Simulation summary

Within PBEsol, ZrTaSi2 [Pmm2] (on the lattice of TiTaSi2) is found to have a density of electronic states g(E) within roughly 0.2 eV on either side of the Fermi level of 0.498 states/eV per atom.
Within PBEsol, Li$_2$MgMnPd$_4$ [No. 166] (-3.6% equibiaxial strain in (0001), other strain components zero) is found to have a density of electronic states g(E) within roughly 0.2 eV on either side of the Fermi level of 0.246 states/eV per atom, a spin polarization P close to the Fermi level of -2.25 %, a maximum site-projected spin moment of 3.715 μ_B, a ΔE vs. the undeformed cell of 33.80 meV atom⁻¹ and an average in-plane stress (tensile positive) of -11.56 GPa.
FeCuCdAl [P4mm] (at 8 GPa) was studied in PBE, where its density of electronic states g(E) within roughly 0.2 eV on either side of the Fermi level equals 0.595 states/eV per atom, its mean Fermi velocity ⟨v$_F$⟩ equals 3.323 10⁵ m/s, its spin polarization P close to the Fermi level equals -45.35 % and its maximum site-projected spin moment equals 2.188 μ_B.
ordered Hf$_{0.5}$Zr$_{0.5}$TaSi$_2$ [No. 25] ((001) biaxial strain, ε = -1%) was studied in PBEsol, where its density of electronic states g(E) within roughly 0.2 eV on either side of the Fermi level equals 0.530 states/eV per atom.
NbC [No. 216] (under uniaxial strain of -0.75% in the [111] direction) was studied in PBEsol, where its density of electronic states g(E) within roughly 0.2 eV on either side of the Fermi level equals 0.487 states/eV per atom, its mean Fermi velocity ⟨v$_F$⟩ equals 5.461 10⁵ m/s, its ΔE vs. the undeformed cell equals 0.496 meV atom⁻¹ and its axial stress under uniaxial loading (tensile positive) equals -1.471 GPa.
Au$_5$Bi [No. 155] was studied in vdW-DF2, where its density of electronic states g(E) within roughly 0.2 eV on either side of the Fermi level equals 0.352 states/eV per atom.
MgSnAs$_2$ [No. 160] (under uniaxial strain of -1.5% in the [0001] direction) was studied in PBEsol (remark: doubtful), where its density of electronic states g(E) within roughly 0.2 eV on either side of the Fermi level equals 0.068 states/eV per atom.
Within PBE+D3(BJ), VSnS$_2$Se$_2$ [No. 156] ((0001) biaxial strain, ε = +0.75%) is found to have a density of electronic states g(E) within roughly 0.2 eV on either side of the Fermi level of 0.271 states/eV per atom, a spin polarization P close to the Fermi level of 80.47 %, a maximum site-projected spin moment of 1.150 μ_B, a ΔE vs. the undeformed cell of 0.986 meV atom⁻¹ and an average in-plane stress (tensile positive) of 1.067 GPa.